[PET-MAD-S 1.6 (machine-learned potential)] CuZnGaSe3 in Cm: formation energy = -0.66 eV per atom
[mBEEF] orthorhombic HfZrTi2Nb2N6 in Amm2, #38 (remark: doubtful: it includes the strain energy of another functional's geometry): formation energy = -1.54 eV per atom
[PET-OMat-S (machine-learned potential)] orthorhombic Sc2Co3Ir3B4 in Cmmm, #65: shear modulus (Hill average) = 109.0 GPa, Young's modulus (Hill average) = 283.5 GPa, highest zone-centre vibration of the computed cell = 808.4 cm⁻¹, Poisson's ratio (Hill average) = 0.301, longitudinal speed of sound in a polycrystal = 6.071 km/s, transverse speed of sound in a polycrystal = 3.239 km/s
[MACE-MPA-0 (machine-learned potential)] tetragonal Mg3Pt2In in P4/mmm, #123: volume = 18.2 Å³ per atom